Calculated properties

When an In atom (neighbours O at 2.06, 2.06, 2.07 and 2.07 Å; nearest metal Zn at 3.03 Å; 2.27 Å from the defect) at an O vacancy (charge +1; the missing O was bonded to 2 In and 2 Zn; nearest metals Zn at 2.1 Å, In at 2.1 Å, Zn at 2.2 Å, In at 2.3 Å and Ga at 3.7 Å) in amorphous In-Ga-Zn oxide (In:Ga:Zn = 5:1:6) is calculated with HSE06 on r2SCAN geometries (remark: not checked against measurements; a learned potential made the glass; the structure isn't a minimum in HSE06; it may ionize in a larger cell; this method's Ga and In couplings were 30 to 70% too small in two measured radicals; the isotropic part lacks core polarization; this form is never the stable one in HSE06), the Fermi contact term for ¹¹⁵In is 319 MHz, the principal ¹¹⁵In hyperfine coupling constant of least magnitude is 308 MHz, the principal ¹¹⁵In hyperfine coupling constant of intermediate magnitude is 310 MHz and the principal ¹¹⁵In hyperfine coupling constant of greatest magnitude is 339 MHz. We ran DFT-r2SCAN on polar o-Hf0.25Zr0.75O2 with 3.12% of the cations replaced by Ti (zero stress, single Zr24Hf7TiO64 SQS, homogeneous polarization switching via the tetragonal phase) (remark: the same calculation in r2SCAN+rVV10 missed its lab check; real films switch at far lower fields) and found that its forward-switching intrinsic Ec, from the steepest gradient of the energy–polarization path is 11.4 MV/cm and its Ec (intrinsic, max. path slope, backward) is 10.8 MV/cm. We ran PBEsol ΔSCF on HSE06 geometries on a Hf atom (bonded to 4 O at 1.99 to 2.30 Å and 1 Hf at 3.37 Å; 1.8 Å from the defect's centre; 4.6 Å into the amorphous HfO2 from the SiO2/HfO2 interface nearest the channel's upper face) at an O vacancy (charge 0; 4.5 Å into the amorphous HfO2 from the SiO2/HfO2 interface nearest the channel's upper face) in a stack of HfO2/SiO2 gate stack on Si(001) (remark: atoms' shifts narrowly missed their lab check; one small model of the interface; without the defect, a final state kept from drawing electrons into an empty level; a final state kept from drawing electrons into an empty level; the frozen core made Hf's shifts 21% too large in test molecules) and found that its ΔEB(Hf 4f) relative to the same atom in the defect-free system is -0.80 eV, its initial-state component of the Hf 4f CLS vs. the same atom in the defect-free cell is -0.45 eV and its final-state contribution to the Hf 4f core-level shift relative to the same atom without the defect is -0.35 eV. When an O atom (bonded to 3 In and 1 Zn; 3.86 Å from the defect) at interstitial H (charge -1; as H on metal; nearest metals Zn at 1.9 Å, In at 1.9 Å, Zn at 2.1 Å, Zn at 2.2 Å and In at 3.4 Å) in amorphous indium gallium zinc oxide with an atomic ratio of In:Ga:Zn = 2:1:3 is calculated with DFT-r2SCAN (remark: not checked against measurements; a learned potential made the glass; usually not the lowest form at this charge; includes a lasting rearrangement of the glass; without the cell's charged background, about 0.2 eV higher per unit of positive charge; with the core hole its sign may differ), the initial-state chemical shift of the O 1s binding energy from its mean in the defect-free film is -0.35 eV and the initial-state O 1s core-level binding energy shift relative to the same atom in the defect-free structure is 0.01 eV. When an O atom (bonded to 2 In and 2 Zn; 3.61 Å from the defect) at interstitial H (charge -1; as a hydroxyl; nearest metals Ga at 2.3 Å, Ga at 2.4 Å, In at 2.7 Å, In at 2.8 Å and In at 3.0 Å) in amorphous indium gallium zinc oxide with an atomic ratio of In:Ga:Zn = 2:3:1 is calculated with DFT-r2SCAN (remark: not checked against measurements; a learned potential made the glass; metals trap two of the electrons, and in HSE06 such forms are almost never as stable as charge +1; includes a lasting rearrangement of the glass; without the cell's charged background, about 0.2 eV higher per unit of positive charge; with the core hole its sign may differ), the initial-state chemical shift of the O 1s binding energy from its mean in the defect-free film is 0.14 eV and the initial-state O 1s core-level binding energy shift relative to the same atom in the defect-free structure is 0.49 eV. When a Cl atom (bonded to Mo) of intact adsorbed MoOCl4 on bare Co(0001) (coverage 1.19 per nm²) is calculated with RPBE ΔSCF on r2SCAN+rVV10 geometries (remark: not checked against measurements; at best metastable, as a reacted form is lower; a charge-transfer final state, so the main line may lie higher), the Cl 2p3/2 binding energy shift relative to Cl bonded to Mo in gas-phase MoOCl4 (work function of the adsorbate-free surface added) is -3.16 eV. We ran CCSD(T)//ωB97X-D3(BJ) on the gas-phase dissociative electron attachment e⁻ + CrO2Et2 → Cr(O)Et2⁻ + O (remark: not checked against measurements; a large triples correction) and found that its Eth (thermochemical, 0 K) is 4.31 eV. We ran DFT-PBEsol on antimony as a solute on the (111) face of copper (Cu) (Fm-3m, no. 225) (hcp-site adsorption of Sb on the 12.4 Å wide terraces of unreconstructed (557), A steps ({100} microfacets), 1 adatom per 7.6 Å of step) (remark: not checked against measurements; on a coarse k-mesh) and found that its relative energy (lowest-energy terrace adatom site set to zero) is 0.04 eV. When the band of the antisymmetric Ga-C stretch of CH3 bonded to Ga (one mode per cell) at the reacting site after the step GaMe3 → GaMe2* + Me* on bare Ir(111) (1.0 nm² cell) is calculated with DFT-PBEsol (remark: such values missed their lab check in r2SCAN+rVV10; the product may have lower forms), the harm. freq. is 528 cm-1. We ran CCSD(T) with a fixed core hole on r2SCAN+rVV10 geometries on an N atom (bonded to 2 H and N) of gaseous 1,1-dimethylhydrazine (Me2NNH2) (one molecule in free space) and found that its EB(N 1s) − EB(N 1s of N bonded to 3 H in gas-phase NH3) is 0.11 eV. When an O vacancy with one H 2.4 Å away (charge 0; as H on metal; the missing O was bonded to 2 In and 1 Zn; the metals nearest to the vacant site are In at 1.9 Å, In at 2.3 Å, Zn at 2.4 Å, In at 3.2 Å and Zn at 3.3 Å) in amorphous InGaZnO4 of low density (5.53 g/cm³) is calculated with DFT-r2SCAN (remark: not checked against measurements; a learned potential made the glass; this form is never the stable one in HSE06), the second-moment width √M2 of the full In, Ga and H ESR hyperfine envelope is 483.6 mT, the standard deviation of the complete electron paramagnetic resonance line shape from hyperfine coupling to all indium, gallium and hydrogen nuclei but the single largest contributor is 22.8 mT and the spin delocalization (participation ratio, fraction of the ~170-atom cell) is 0.029. When a surface Si atom (bonded to F and 3 Si, and to O of the adsorbate; 1.4 Å below the adsorbate-free surface's top heavy atom) beside reacted RuO4 (split into O2Ru (on Si) and 2 × O (on Si)) on F–Si(100)(2×1) with one Si–F bond per dimer atom (adsorbed at an areal density of 0.85/nm²) is calculated with PBEsol ΔSCF on r2SCAN+rVV10 geometries (remark: its lab check passed, but had no case like this; other products may be lower), the Si 2p3/2 BE (vs. E_vac of the adsorbate-free surface, one-point calibration to experiment) is 106.88 eV and the Si 2p3/2 chemical shift referenced to the substrate's own Si 2p3/2 line is 1.25 eV.